[r2SCAN meta-GGA] Cd1 Cu3 Mg2 Y3 (Amm2, no. 38), -2.25% biaxial strain parallel to (001), zero out-of-plane strain: ⟨dNN⟩ = 2.769 Å, shortest Y–neighbor distance in the first coordination shell = 2.928 Å, maximum distance from Y to its first-shell neighbors = 3.317 Å
[HSE06+D3] C₄H₉N₅ (C2/c, no. 15), -1.5% biaxial strain parallel to (001), zero out-of-plane strain: ⟨dNN⟩ = 1.150 Å, shortest H–neighbor distance in the first coordination shell = 1.066 Å, maximum distance from H to its first-shell neighbors = 1.092 Å
[r2SCAN meta-GGA] BaTa4C6 (P4/mmm), +2% uniaxial strain along [110], other dimensions held: ⟨dNN⟩ = 2.191 Å, shortest Ba–neighbor distance in the first coordination shell = 3.024 Å, maximum distance from Ba to its first-shell neighbors = 3.240 Å
[rev-vdW-DF2] S2 Sc2 Se3 Zn2 (P-3m1, no. 164), with the lattice vectors of Zn₂Al₂S₂Se₃: ⟨dNN⟩ = 2.454 Å, mean distance d_avg of the 4 nearest atoms from the Sc site = 2.487 Å